{"compound": "AlIn2GaN4 (aluminum indium gallium nitride)", "space_group": "Pm", "system": "2 + 2 superlattice", "method": "GGA-PBE", "mean distance from Al to its 4 nearest neighbours [Å]": 1.951, "mean distance from Ga to its 4 nearest neighbours [Å]": 2.001}
{"compound": "Sc2In2AlGaN6", "space_group": "Cm", "system": "1 + 1 superlattice", "method": "GGA-PBE", "mean distance from Al to its 4 nearest neighbours [Å]": 1.907, "mean distance from Ga to its 4 nearest neighbours [Å]": 1.984}